We ran BEEF-vdW on rev-vdW-DF2 geometries on an ordered monolayer of the alcohol C8H18O (R-OH → RO* + H*, R = octyl, H* on a surface anion) on pristine (-111) facet of monoclinic-phase ZrO₂ (surface density 2.25 molecules per nm², 1 in each cell) (remark: this kind of calculation missed its lab check; such changes were mostly too negative) and found that its change in work function on coating (the step in the vacuum level, with no band bending) is -0.97 eV.
When V_O–H complex near the a-La₂O₃/a-SiO₂ interface (in the amorphous SiO₂, 1.6 Å away from interface 1) is calculated with r2SCAN meta-GGA (remark: one site in one model; shallow levels aren't counted; the passivant doesn't stay bonded at the defect; the defect moves or rebonds away from this site; its depth differs with its charge), the stable charge with the Fermi level at the VBM of amorphous La2O3 is 3 e and the stable charge with the Fermi level at the CBM of amorphous La2O3 is -1 e.
We ran PBEsol on r2SCAN geometries on an extra Ni atom in hydrogenated amorphous silicon carbonitride (SiCN:H) with 39% H (charge 0, mean over cells) (remark: not checked against measurements; the glass is a bond-switching model) and found that its barrier to migrate 10 Å from its lowest site is 1.52 eV.
When an O vacancy with 2 N in place of 2 O beside it near the interface of amorphous Al2O3 on β-Ga2O3(-201) (1.1 Å deep, β-Ga₂O₃ side of interface 1) is calculated with TASK (remark: one site in one model; the same calculation in HSE06 missed its lab check), the transition level above valence band of β-Ga2O3 (0/-2) is 2.51 eV.
When Ti diffusion along the coincidence interface of Ru(0001) with Al-terminated α-Al2O3(0001) (3:1 surface unit cells, twist angle 30°, in-plane strain in Al₂O₃ of -1.6% and -1.6%) is calculated with r2SCAN meta-GGA (remark: this method missed its lab check; an idealized interface; the cell's two interfaces act on each other across the thin layer), the activation energy including any defect formation (along [2-1-10]) is 3.17 eV, the activation energy including any defect formation (along [01-10]) is 3.17 eV, the activation energy in the easiest direction minus the bulk's is -1.89 eV and the activation energy in the easiest direction minus the bulk's, plus the segregation energy is -3.25 eV.
We ran r2SCAN molecular dynamics on the recoil ejection of HfF from the surface of amorphous HfO₂ after 10.0 per nm² O-to-2 F replacements on the bare surface (one trajectory at a recoil energy of 21.07 eV, collective outward-normal kick to HfF including bridging ligands, 5 Hf-O, 2 Hf-F and 1 F-Hf surface bonds, Hf 3.97 Å below the highest atom, 1.19 nm² cell, 0 K) (remark: may be off, as the trajectory didn't conserve energy well; a learned potential made the glass) and found that its angle of its flight from the normal (as the HfF2O comes clear) is 46 degrees, its kinetic energy of its lateral motion (as the HfF2O comes clear) is 0.95 eV, its kinetic energy of its rotation and vibration (as the HfF2O comes clear) is 1.04 eV, its kinetic energy of the slab (as the HfF2O comes clear) is 4.22 eV and its largest displacement in the slab (as the HfF2O comes clear) is 2.35 Å.
When the N(C)–O(C) complex in diamond (carbon) (charge 0, spin 1/2, about Cs symmetry, nucleus: C with 4 C at 1.53 to 1.55 Å, 2.33 Å from the atom with the most spin, mean of 2 alike) is calculated with r2SCAN on HSE06 geometries (remark: in a test radical the isotropic part was over 25% off the all-electron value), the isotropic ¹³C hyperfine coupling a is 49.5 MHz and the axial ¹³C hyperfine coupling b (A∥ = a + 2b) is 4.43 MHz.
We ran ωB97M-V/C-PCM//B3LYP-D4 with no outer waters on the aqueous equilibrium [Ag(C2H7NO)(H2O)]⁺ + C2H7NO ⇌ [Ag(C2H7NO)2]⁺ + H2O (ligand, in any protonation state: ethanolamine) (remark: the same calculation in ωB97M-V/SMD missed its lab check) and found that its log10 of the binding constant at 25 °C is 6.6.
We ran r2SCAN+rVV10 on O-adsorbed Nb(110) (θ = 3.3 O/nm², initially adsorbate-free surface) (simulation cell with a 0.92 nm² cross-section parallel to the surface) (remark: this method missed its lab check on level shifts) and found that its work function is 4.39 eV and its change in work function from the unmodified surface is -0.30 eV.
We ran ωB97M-V//ωB97X-D3(BJ) on the reactant complex of the gas-phase ligand exchange TaF5 + SiCl(CH3)3 → TaClF4 + SiF(CH3)3 (singlet) (remark: not checked against measurements) and found that its enthalpy at 298 K relative to the separated reactants is -52.4 kJ/mol.
We ran r2SCAN meta-GGA on F at the Σ13 (510)[001] symmetric tilt grain boundary in bcc W (substituting for W 0.8 Å from the boundary plane, one solute atom per 0.77 nm²) (remark: this method missed its lab check; the solute relaxes over 1 Å off that site) and found that its segregation energy from a substitutional site in bulk W (negative if bound) is -3.56 eV.
When O on N's site next to a vacancy of N in wurtzite AlN in P63mc (charge -1, Cs symmetry, atom: the defect's O, with 3 Al as neighbours) is calculated with r2SCAN meta-GGA, the on-site force constant (stiffest axis, with all other atoms held) is 21.6 eV/Å², the on-site force constant (middle axis, with all other atoms held) is 15.2 eV/Å² and the on-site force constant (softest axis, with all other atoms held) is 5.84 eV/Å².
We ran r2SCAN on HSE06 geometries on Mn on Al's site in α-Al2O3 in R-3c (charge -1, spin 5/2, about C3 symmetry, nucleus: Al with 6 O at 1.85 to 1.99 Å, 3.41 Å from the atom with the most spin, mean of 3 alike) (remark: the isotropic part lacks core polarization) and found that its isotropic ²⁷Al hyperfine coupling a is 1.77 MHz and its axial ²⁷Al hyperfine coupling b (A∥ = a + 2b) is 0.57 MHz.
We ran rev-vdW-DF2 on HCO adsorbed on Mo(110) already carrying 10.7 CO adsorbates per square nanometre (1.12 nm² of surface per periodic cell) and found that its shortest bond from adsorbate C to surface Mo is 2.16 Å, its shortest bond from adsorbate O to surface Mo is 2.12 Å, its C-H bond length within the adsorbate is 1.10 Å and its C-O bond length within the adsorbate is 1.40 Å.
We ran r2SCAN meta-GGA on a Zn atom (bonded to 4 O; 3.32 Å from the defect) at an O vacancy with one H 2.7 Å away (charge -1; as H on metal; the missing O was bonded to 1 Ga and 2 Zn; the metals nearest to the vacant site are Ga at 1.4 Å, Zn at 1.8 Å, Ga at 2.9 Å, Zn at 3.4 Å and Ga at 3.7 Å) in underdense amorphous InGaZnO₄ of density 5.53 g/cm³ (remark: such values missed their lab check; a learned potential made the glass; metals trap two of the electrons, and in HSE06 such forms are almost never as stable as charge +1; the sign means little, as η is near 1) and found that its quadrupole coupling C_Q of ⁶⁷Zn is 15.2 MHz and its field-gradient asymmetry η is 0.94.
When gaseous VS2 (name: vanadium disulfide) is calculated with G0W0@ωB97X-D3(BJ)//ωB97X-D3(BJ) (remark: not checked against measurements), the binding energy of occupied level 1 (counted from the highest, with levels of like energy grouped) is 9.0 eV, the binding energy of occupied level 2 (counted from the highest, with levels of like energy grouped) is 9.2 eV, the binding energy of occupied level 3 (counted from the highest, with levels of like energy grouped) is 9.2 eV, the binding energy of occupied level 4 (counted from the highest, with levels of like energy grouped) is 9.8 eV, the binding energy of occupied level 5 (counted from the highest, with levels of like energy grouped) is 10.0 eV and the binding energy of occupied level 6 (counted from the highest, with levels of like energy grouped) is 10.2 eV.
When an O atom (bonded to 3 Ga; 3.41 Å from the defect) at an O vacancy (charge +2; the missing O was bonded to 3 Ga; nearest metals Ga at 1.5 Å, Ga at 2.0 Å, Ga at 2.8 Å, Ga at 3.0 Å and Ga at 3.4 Å) in amorphous Ga-Zn oxide (Ga:Zn = 5:1) is calculated with LAK on r2SCAN geometries (remark: such values missed their lab check; a learned potential made the glass; the sign means little, as η is near 1), the quadrupole coupling C_Q of ¹⁷O is 3.70 MHz.
We ran r2SCAN meta-GGA on diffusion of titanium along the Σ3 (112)[1-10] symmetrical tilt grain boundary in face-centered cubic aluminum (remark: this method missed its lab check) and found that its migration barrier of the pair of substitutional Ti and a vacancy on Al sites (along [1-10]) is 1.19 eV, its migration barrier of the pair of substitutional Ti and a vacancy on Al sites (along [11-1]) is 1.52 eV, its migration barrier of the Ti interstitial or interstitialcy (along [1-10]) is 1.07 eV and its migration barrier of the Ti interstitial or interstitialcy (along [11-1]) is 1.30 eV.
We ran HSE06 hybrid DFT on the Cd(In)–Cd(In) complex in zinc-blende indium phosphide (charge -1, spin 1/2, about C2v symmetry, nucleus: P with 4 In at 2.56 to 2.57 Å, 8.34 Å from the atom with the most spin, mean of 2 alike) (remark: probably depends on the cell's size) and found that its net spin on the atom (in its Voronoi cell) is 0.026 electrons, its net s spin on the atom (in its PAW sphere) is 0.001 electrons and its net p spin on the atom (in its PAW sphere) is 0.016 electrons.
When a vanadium-on-Mg substitution in magnesium oxide (MgO) in #225 (net spin moment: 1 μB for charge +2, 2 μB for charge +1) is calculated with r2SCAN meta-GGA (remark: the carrier changes its orbital on the way; from an extrapolated curve; such barriers missed their lab check, and real ones can be far lower), the classical capture barrier from the configuration-coordinate curves (electron capture at charge +2) is 2.32 eV and the classical capture barrier from the configuration-coordinate curves (hole capture at charge +1) is 0.01 eV.
When an O atom (bonded to 3 Ga; 3.94 Å from the defect) at an O vacancy (charge 0; the missing O was bonded to 1 In and 2 Ga; nearest metals Ga at 1.7 Å, In at 1.8 Å, Ga at 2.4 Å, Ga at 3.4 Å and Ga at 3.4 Å) in amorphous In-Ga oxide (In:Ga = 1:2) is calculated with LAK on r2SCAN geometries (remark: such values missed their lab check; a learned potential made the glass; it may ionize in a larger cell), the quadrupole coupling C_Q of ¹⁷O is 5.92 MHz.
We ran PBEsol on HSE06 geometries on Be on Si's site next to Sc on Si's site in 4H-SiC in P63mc (4H polytype, charge -2, spin 1/2, on the hexagonal site of Si and the quasi-cubic site of Si, about Cs symmetry, nucleus: C with 3 Si at 1.87 to 1.88 Å, 1 Be at 1.92 Å and 1 Sc at 2.79 Å, 3.2 Å from the atom with the most spin) and found that its isotropic ¹³C hyperfine coupling a is 5.67 MHz, its axial ¹³C hyperfine coupling b (A∥ = a + 2b) is 4.01 MHz and its net spin on the atom (in its Voronoi cell) is 0.040 electrons.
When the reaction Hf-O + CH3OH → Hf-OCH3 + H-O of one molecule with one Hf-O bond in HfSiO₄ (amorphous) (at one 1.98 Å bond picked for a low transition state, with the attacked Hf bonded to 6 O, and the leaving O to 1 Si and 1 Hf at an angle of 142° to the bond, in the product) is calculated with r2SCAN+rVV10 (remark: a learned potential made the glass; other bonds change too; the attacked bond doesn't fully break), the distance from the attacked Hf to the leaving O is 2.34 Å, the distance from the attacked Hf to the molecule's O is 2.08 Å, the distance from the molecule's O to the transferred H is 3.73 Å and the distance from the leaving O to the transferred H is 1.00 Å.
When the Se(Si)–Clᵢ complex in diamond cubic silicon in #227 (charge 0, spin 1/2, about Cs symmetry, nucleus: Se with 3 Si at 2.41 to 2.47 Å and 1 Cl at 2.69 Å, part of the defect, 2.46 Å from the atom with the most spin) is calculated with HSE06 hybrid DFT (remark: probably depends on the cell's size; sensitive to the k-mesh; the isotropic part lacks core polarization; in a test radical the isotropic part was over 25% off the all-electron value), the principal ⁷⁷Se hyperfine value (smallest in size) is 399 MHz, the principal ⁷⁷Se hyperfine value (middle in size) is 401 MHz and the principal ⁷⁷Se hyperfine value (largest in size) is 476 MHz.
We ran r2SCAN meta-GGA on an extra Zr atom in amorphous Si3N4 (charge 0, mean over cells' lowest sites) (remark: a learned potential made the glass; the guest binds to a flaw of the glass in some cells) and found that its Bader charge of Zr is 2.11 e and its net spin moment is 0.0 μB.
When the first intermediate in the aqueous cleavage of the Zr-O bond of Zr(OH)2F-OZr(OH)3 (a cluster model of ZrO2) by HF (3 further explicit waters, etchant at 1 mol/L, a path on which the metal first binds the new group; at this point: with the bond whole and a new group other than water on the metal) is calculated with B3LYP-D4/C-PCM, the Zr-O distance (bond to the leaving group) is 2.000 Å.
We ran r2SCAN meta-GGA on an O atom (bonded to 1 Ga and 3 Zn; 3.21 Å from the defect) at an O vacancy holding one H (charge +1; as H on metal; the missing O was bonded to 1 Ga and 2 Zn; nearest metals Ga at 1.7 Å, Zn at 1.9 Å, Zn at 3.3 Å, Zn at 3.3 Å and Ga at 3.3 Å) in amorphous GaZnO_x (Ga/Zn = 1/2) (remark: such values missed their lab check; a learned potential made the glass; the sign means little, as η is near 1) and found that its quadrupole coupling C_Q of ¹⁷O is 2.75 MHz and its field-gradient asymmetry η is 0.95.
When a substrate-free layer, 0.66 nm thick, parallel to the (112) plane of niobium phosphide (NbP) in #109 ([1-10] transport at 300 K, asymmetrically terminated film of 6 atomic planes, Nb-terminated top side decorated with ordered H adatoms at an areal density of 3.4 nm⁻²) is calculated with PBEsol on rescaled r2SCAN geometries (remark: not checked against measurements; for the clean film: functionals differ widely on its moments), the ratio to the clean film's ballistic conductance (along the same crystal direction) is 0.576.
We ran r2SCAN meta-GGA on vacancy-mediated migration of Cr in rhenium (Re) in #194 (substituting for Re, as a complex with a vacant Re site) and found that its Bader charge of Cr (at the transition state) is 0.67 e, its magnetic moment of Cr (at the transition state) is 1.52 μB, its relaxation volume (at the transition state) is -5.5 Å³ and its shortest Cr-Re distance (at the transition state) is 2.47 Å.
We ran r2SCAN+rVV10//rev-vdW-DF2 on CH3OH adsorbed on Ru(0001) precovered with 3.1 Me-amd per nm² (1.59 nm² cell, Me-amd: N,N'-dimethylacetamidinate) (remark: the same calculation in rev-vdW-DF2 missed its lab check on clean surfaces; the clean surface's cell may differ in width; it binds differently on the clean surface) and found that its change in adsorption energy from the clean surface (positive if weaker) is 0.57 eV.
We ran rev-vdW-DF2 on the band of the umbrella of CH3 bonded to N (6 modes per cell) at the reacting site after the step O-SiMe3* + Sn(NMe2)4 → O-Sn(NMe2)3* + SiMe3(NMe2) (earlier: SiMe3(NMe2) binds at O-H and loses NMe2 as HNMe2) on α-cristobalite SiO₂(101) with a single-silanol density of 4.9 nm⁻² (cell covering 1.6 square nanometres) (remark: such values missed their lab check in r2SCAN+rVV10; the product may have lower forms) and found that its harmonic wavenumber (intensity-weighted mean) is 1403 cm-1.
We ran RPBE//rev-vdW-DF2 on the reaction Rh(C2H4)2(acac)* → Rh(C2H4)2* + acac* on Rh(111) precovered with 1.3 acac per nm² (1.57 nm² cell, acac: acetylacetonate) (remark: the reactant is unbound in this method, so this means little) and found that its activation barrier from the adsorbed reactant is 0.53 eV.